Calculated properties

| Crystal | Symmetry | System | Method | Remark | Result |
|---|---|---|---|---|---|
| LuNiGa | Pnma | r2SCAN structure, axes b < a < c | r²SCAN with spin–orbit coupling | - | ρ₀λ product along a (constant mean free path approximation) 13.4 ×10⁻¹⁶ Ω m²; ρ₀λ product along b (constant mean free path approximation) 11.3 ×10⁻¹⁶ Ω m²; ρλ along the c axis at constant λ 25.4 ×10⁻¹⁶ Ω m²; resistivity × mean free path (constant MFP, based on direction-averaged conductivity) 14.8 ×10⁻¹⁶ Ω m² |
| monoclinic CuAl | No. 12 | copper antisite on the aluminum site, Al site, Wyckoff position 2d, β = 125° | DFT (r2SCAN) | - | ΔV_rel, 240-site supercell -3.2 Å^3; minimum interatomic distance between the defect atom and Cu 2.40 Å; Bader net charge of the copper atom forming the defect -0.35 e |
| glassy Si2N2O | - | reaction Si-O + H2O → Si-OH + H-O of one molecule with one Si-O bond, one representative Si–O–Si bridge (angle 128°, bond to be broken 1.64 Å), attacked Si linked to 1 O and 3 N, leaving O to 2 Si, molecule alongside but not yet reacted | r²SCAN+rVV10 | a learned potential made the glass | interatomic distance from the attacked Si center to the leaving-group O 1.63 Å; separation between the Si under attack and the incoming molecule's O 3.19 Å; O(molecule)–H(transferred) distance 0.97 Å; internuclear distance r from the migrating H to the leaving-group O 2.24 Å |
| SiH2I* → SiH2* + I* on Ru/Si-terminated RuSi(110) with the CsCl structure | - | - | rev-vdW-DF2 | this method missed its lab check; no saddle was found on the path | activation energy along the proposed path, from the adsorbed reactant 0.05 eV |
| chlorine atom bound to the bare silver(111) surface | - | adsorbate density 0.87 nm^-2 | r²SCAN+rVV10 | this method missed its lab check | energy of adsorption, negative when adsorption is favorable -3.35 eV; E(adsorbate/surface) − E(surface) − ½E(Cl2) -2.04 eV |
| bicrystal of bcc Mo with interstitial C at the asymmetric Σ33 33.6° boundary (-2 -13 5)∥(-3 -3 2) | - | rank 32 among 76 sites, lowest MLIP energy first, solute density 0.72 nm⁻² | DFT (r2SCAN) | not checked against measurements | solute energy relative to that at its most favourable site in bulk Mo (negative values indicate a segregation tendency) -1.13 eV |
| gas-phase reaction GeH3(NMe2) → GeH2 + HNMe2 | - | - | ωB97M-V//PBE0-D3(BJ) | not checked against measurements | one-step enthalpy of the transition state relative to the reactants at 298 K 217.9 kJ mol⁻¹; one-step activation free energy at 298 K and 1 bar 217 kJ mol⁻¹; one-step activation free energy at 500 K and 1 bar 217 kJ mol⁻¹; one-step activation free energy at 700 K and 1 bar 218 kJ mol⁻¹ |
| cubic Li2Pd3B | No. 212 | r2SCAN-optimized geometry | hybrid DFT (HSE06) | - | ballistic-limit conductance per cross-sectional area, current crossing the (001) plane 0.314 ×10¹⁵ S/m²; ballistic-limit conductance per cross-sectional area, current crossing the (110) plane 0.313 ×10¹⁵ S/m²; ballistic-limit conductance per cross-sectional area, current crossing the (111) plane 0.315 ×10¹⁵ S/m² |